Calculated properties

At the PET-OMAD-S (machine-learned potential) level, trigonal InGaTe in P3m1 (+1% uniaxial deformation along [0001]) shows an average volume per atom of 26.5 A^3/atom.